{"formula": "TiHg3S2F6", "sg": "P-3m1, #164", "xc": "G0W0@r2SCAN (with r2SCAN's spin-orbit coupling added)", "calculated least direct gap by G0W0 with spin-orbit coupling [eV]": 5.07, "calculated excess of the least direct gap over the band gap by G0W0 with spin-orbit coupling [eV]": 0.32}
{"formula": "K2PdBr6", "sg": "Fm-3m", "xc": "G0W0@r2SCAN (with r2SCAN's spin-orbit coupling added)", "calculated least direct gap by G0W0 with spin-orbit coupling [eV]": 2.05, "calculated excess of the least direct gap over the band gap by G0W0 with spin-orbit coupling [eV]": 0.10}
{"formula": "rock salt rubidium chloride", "xc": "G0W0@r2SCAN (with r2SCAN's spin-orbit coupling added)", "calculated least direct gap by G0W0 with spin-orbit coupling [eV]": 8.28, "calculated excess of the least direct gap over the band gap by G0W0 with spin-orbit coupling [eV]": 0.00}
{"formula": "BaAlO4B", "sg": "Pnma, #62", "xc": "G0W0@r2SCAN (with r2SCAN's spin-orbit coupling added)", "calculated least direct gap by G0W0 with spin-orbit coupling [eV]": 6.71, "calculated excess of the least direct gap over the band gap by G0W0 with spin-orbit coupling [eV]": 0.00}
{"formula": "rubidium hexafluorobismuthate", "sg": "R-3, #148", "xc": "G0W0@r2SCAN (with r2SCAN's spin-orbit coupling added)", "calculated least direct gap by G0W0 with spin-orbit coupling [eV]": 7.57, "calculated excess of the least direct gap over the band gap by G0W0 with spin-orbit coupling [eV]": 0.15}
{"formula": "rock-salt RbBr", "sg": "Fm-3m", "xc": "G0W0@r2SCAN (with r2SCAN's spin-orbit coupling added)", "calculated least direct gap by G0W0 with spin-orbit coupling [eV]": 7.24, "calculated excess of the least direct gap over the band gap by G0W0 with spin-orbit coupling [eV]": 0.00}
{"formula": "AuRbS3", "sg": "C2/c, #15", "xc": "G0W0@r2SCAN (with r2SCAN's spin-orbit coupling added)", "calculated least direct gap by G0W0 with spin-orbit coupling [eV]": 3.49, "calculated excess of the least direct gap over the band gap by G0W0 with spin-orbit coupling [eV]": 0.19}
{"formula": "tetragonal lead tin tetrafluoride", "xc": "G0W0@r2SCAN (with r2SCAN's spin-orbit coupling added)", "calculated least direct gap by G0W0 with spin-orbit coupling [eV]": 5.32, "calculated excess of the least direct gap over the band gap by G0W0 with spin-orbit coupling [eV]": 0.12}
{"formula": "aluminium monoxycarbide", "sg": "Pmc21, #26", "xc": "G0W0@r2SCAN (without spin-orbit coupling, for such light atoms)", "calculated least direct gap by G0W0 with spin-orbit coupling [eV]": 4.19, "calculated excess of the least direct gap over the band gap by G0W0 with spin-orbit coupling [eV]": 0.03}
{"formula": "HfBeRb2O4", "sg": "I-4, #82", "xc": "G0W0@r2SCAN (with r2SCAN's spin-orbit coupling added)", "calculated least direct gap by G0W0 with spin-orbit coupling [eV]": 6.18, "calculated excess of the least direct gap over the band gap by G0W0 with spin-orbit coupling [eV]": 0.00}
{"formula": "Hg3Li2Cs2S5", "sg": "Cm, #8", "xc": "G0W0@r2SCAN (with r2SCAN's spin-orbit coupling added)", "calculated least direct gap by G0W0 with spin-orbit coupling [eV]": 2.15, "calculated excess of the least direct gap over the band gap by G0W0 with spin-orbit coupling [eV]": 0.00}
{"formula": "vacancy-ordered double perovskite rubidium hexachlorohafnate", "xc": "G0W0@r2SCAN (with r2SCAN's spin-orbit coupling added)", "calculated least direct gap by G0W0 with spin-orbit coupling [eV]": 6.97, "calculated excess of the least direct gap over the band gap by G0W0 with spin-orbit coupling [eV]": 0.00}
{"formula": "barium metatantalate", "sg": "P63/mcm, #193", "xc": "G0W0@r2SCAN (with r2SCAN's spin-orbit coupling added)", "calculated least direct gap by G0W0 with spin-orbit coupling [eV]": 6.61, "calculated excess of the least direct gap over the band gap by G0W0 with spin-orbit coupling [eV]": 0.13}
{"formula": "Sr2GaSbO6", "sg": "I4/m", "xc": "G0W0@r2SCAN (with r2SCAN's spin-orbit coupling added)", "calculated least direct gap by G0W0 with spin-orbit coupling [eV]": 3.88, "calculated excess of the least direct gap over the band gap by G0W0 with spin-orbit coupling [eV]": 0.00}
{"formula": "Bi2RbF7", "sg": "Cmmm, #65", "xc": "G0W0@r2SCAN (with r2SCAN's spin-orbit coupling added)", "calculated least direct gap by G0W0 with spin-orbit coupling [eV]": 5.57, "calculated excess of the least direct gap over the band gap by G0W0 with spin-orbit coupling [eV]": 0.03}
{"formula": "Sn2InKS6", "sg": "C2/m, #12", "xc": "G0W0@r2SCAN (with r2SCAN's spin-orbit coupling added)", "calculated least direct gap by G0W0 with spin-orbit coupling [eV]": 3.24, "calculated excess of the least direct gap over the band gap by G0W0 with spin-orbit coupling [eV]": 0.17}